{"compound": "the gas-phase ligand exchange TiF4 + Zn(C2H5)2 → Ti(C2H5)F3 + Zn(C2H5)F", "method": "ωB97X-D3(BJ)", "R_Ti–F (reacting bond in reactant 1) [Å]": 1.74, "Ti–F Mayer bond order in the first reactant (reacting bond)": 0.98, "Hirshfeld charge of Ti in the first reactant [e]": 0.84, "length of the reacting Zn–C bond in the second reactant [Å]": 1.96, "Zn-C Mayer BO (reacting bond, reactant 2)": 0.97, "zinc partial charge in reactant 2 (Hirshfeld scheme) [e]": 0.48}
{"compound": "product complex of the vapor-phase ligand redistribution HfF4 + TiCl4 → HfClF3 + TiCl3F", "system": "in the singlet electronic state", "method": "ωB97X-D3(BJ)", "d(Ti–F) for the bond formed by the reaction [Å]": 1.90, "Ti–F Mayer BO (bond made in the reaction)": 0.55}
{"compound": "gas-phase abstraction TS connecting the reactants TiF4 + SiH3 to the products TiF3 + SiH3F", "system": "on the doublet surface", "method": "ωB97X-D3(BJ)", "breaking Ti–F bond length [Å]": 1.86, "MBO of the breaking Ti–F bond": 0.65, "forming Si–F bond length [Å]": 2.25, "Mayer bond order between the bond-forming Si and F atoms": 0.24}
{"compound": "TiF4 + Si2H6 → Ti(SiH3)F3 + SiH3F (silylation, gas phase)", "method": "ωB97X-D3(BJ)", "R_Ti–F (reacting bond in reactant 1) [Å]": 1.74, "Ti–F Mayer bond order in the first reactant (reacting bond)": 0.98, "Hirshfeld charge of Ti in the first reactant [e]": 0.84, "r_Si–Si (reacting bond, reactant 2) [Å]": 2.33, "MBO of the reacting Si–Si bond in reactant 2": 0.95, "reaction-site Si charge in the second reactant from Hirshfeld population analysis [e]": 0.2}
{"compound": "gaseous TiF3", "system": "name: titanium trifluoride", "method": "ωB97X-D3(BJ)", "Ti–F distance (center to ligand) [Å]": 1.778, "θ_F-Ti-F [°]": 120}
{"compound": "gas-phase ligand exchange via proton transfer TiF4 + CH3CH(CH3)OH → Ti(CH3CH(CH3)O)F3 + HF", "method": "ωB97X-D3(BJ)", "R_Ti–F (reacting bond in reactant 1) [Å]": 1.74, "Ti–F Mayer bond order in the first reactant (reacting bond)": 0.98, "Hirshfeld charge of Ti in the first reactant [e]": 0.84, "length of the reacting H–O bond in the second reactant [Å]": 0.96, "H-O Mayer BO (reacting bond, reactant 2)": 0.98}
{"compound": "saddle point for the gas-phase TiF4 + Al(C2H5)3 → Ti(C2H5)F3 + Al(C2H5)2F ligand-exchange reaction", "system": "reaction step 2 of 2 on the singlet potential energy surface", "method": "ωB97X-D3(BJ)", "interatomic distance R(Ti-F) for the bond cleaved during the reaction [Å]": 2.19, "Mayer bond index of the Ti-F bond that the reaction cleaves": 0.26, "interatomic distance R(Al-C) for the bond cleaved during the reaction [Å]": 2.99, "Mayer bond index of the Al-C bond that the reaction cleaves": 0.03, "d(Ti–C) for the bond formed by the reaction [Å]": 2.09, "Ti–C Mayer BO (bond made in the reaction)": 1.04}
{"compound": "gaseous TiF4(NHMe2)", "system": "name: (dimethylamine)tetrafluorotitanium", "method": "ωB97X-D3(BJ)", "Ti–F distance (center to ligand) [Å]": 1.773, "Ti-N internuclear distance [Å]": 2.285, "narrowest F–Ti–F angle [°]": 98, "θ_max(F–Ti–F) [°]": 119, "minimum bond angle θ(F–Ti–N) [°]": 82, "largest F–Ti–N bond angle [°]": 179}
{"compound": "product complex of the gas-phase ligand exchange TiF4 + Al(N(CH3)2)3 → Ti(N(CH3)2)F3 + Al(N(CH3)2)2F", "system": "in the singlet electronic state", "method": "ωB97X-D3(BJ)", "interatomic distance R(Ti-F) for the bond cleaved during the reaction [Å]": 3.65, "Mayer bond index of the Ti-F bond that the reaction cleaves": 0.00, "interatomic distance R(Al-N) for the bond cleaved during the reaction [Å]": 3.43, "Mayer bond index of the Al-N bond that the reaction cleaves": 0.00, "d(Ti–N) for the bond formed by the reaction [Å]": 1.83, "Ti–N Mayer BO (bond made in the reaction)": 1.27}
{"compound": "gaseous TiFCl3⁻", "system": "doublet, anion of: trichlorofluorotitanium", "method": "ωB97X-D3(BJ)", "Ti-F internuclear distance [Å]": 1.805, "Ti–Cl distance (center to ligand) [Å]": 2.302, "narrowest Cl–Ti–Cl angle [°]": 107, "θ_max(Cl–Ti–Cl) [°]": 110, "minimum bond angle θ(Cl–Ti–F) [°]": 104, "largest Cl–Ti–F bond angle [°]": 117}
{"compound": "intermediate in the gas-phase ligand-exchange reaction WF6 + TiCl4 → WClF5 + TiCl3F", "system": "2S+1 = 1, both reactant-side and product-side bonds present", "method": "ωB97X-D3(BJ)", "d(Ti–F) for the bond formed by the reaction [Å]": 2.04, "Ti–F Mayer BO (bond made in the reaction)": 0.33}
{"compound": "the gas-phase abstraction TiF4 + CH3 → TiF3 + CH3F", "method": "ωB97X-D3(BJ)", "R_Ti–F (reacting bond in reactant 1) [Å]": 1.74, "Ti–F Mayer bond order in the first reactant (reacting bond)": 0.98, "Hirshfeld charge of Ti in the first reactant [e]": 0.84}
{"compound": "the gas-phase ligand exchange TiF4 + Al(CH3)3 → Ti(CH3)F3 + Al(CH3)2F", "method": "ωB97X-D3(BJ)", "R_Ti–F (reacting bond in reactant 1) [Å]": 1.74, "Ti–F Mayer bond order in the first reactant (reacting bond)": 0.98, "Hirshfeld charge of Ti in the first reactant [e]": 0.84, "length of the reacting Al–C bond in the second reactant [Å]": 1.96, "Al-C Mayer BO (reacting bond, reactant 2)": 1.05, "aluminum partial charge in reactant 2 (Hirshfeld scheme) [e]": 0.59}
{"compound": "TiF4 + SiHCl3 → Ti(SiCl3)F3 + HF (silylation, gas phase)", "method": "ωB97X-D3(BJ)", "R_Ti–F (reacting bond in reactant 1) [Å]": 1.74, "Ti–F Mayer bond order in the first reactant (reacting bond)": 0.98, "Hirshfeld charge of Ti in the first reactant [e]": 0.84, "length of the reacting H–Si bond in the second reactant [Å]": 1.47, "H-Si Mayer BO (reacting bond, reactant 2)": 0.94}
{"compound": "gas-phase abstraction TS connecting the reactants TiF4 + SiCl3 to the products TiF3 + SiCl3F", "system": "on the doublet surface", "method": "ωB97X-D3(BJ)", "breaking Ti–F bond length [Å]": 1.88, "MBO of the breaking Ti–F bond": 0.60, "forming Si–F bond length [Å]": 2.14, "Mayer bond order between the bond-forming Si and F atoms": 0.34}
{"compound": "product complex of the vapor-phase ligand redistribution NbF5 + TiCl4 → NbClF4 + TiCl3F", "system": "in the singlet electronic state", "method": "ωB97X-D3(BJ)", "d(Ti–F) for the bond formed by the reaction [Å]": 1.93, "Ti–F Mayer BO (bond made in the reaction)": 0.48}
{"compound": "gaseous TiF2(OH)2", "method": "PBE0-D3(BJ)", "d(Ti-F), centre to ligand [Å]": 1.761, "d(Ti-O), centre to ligand [Å]": 1.775, "partial charge on the central Ti from IAO population analysis [e]": 1.68, "q(Ti) of the central atom from Bader analysis [e]": 2.42}
{"compound": "encounter complex for gas-phase conversion of TiF4 and Al(CH3)2Cl into TiClF3 and Al(CH3)2F by ligand exchange", "system": "in the singlet electronic state", "method": "ωB97X-D3(BJ)", "interatomic distance R(Ti-F) for the bond cleaved during the reaction [Å]": 2.03, "Mayer bond index of the Ti-F bond that the reaction cleaves": 0.36, "interatomic distance R(Al-Cl) for the bond cleaved during the reaction [Å]": 2.11, "Mayer bond index of the Al-Cl bond that the reaction cleaves": 1.18, "d(Ti–Cl) for the bond formed by the reaction [Å]": 4.25, "Ti–Cl Mayer BO (bond made in the reaction)": 0.00}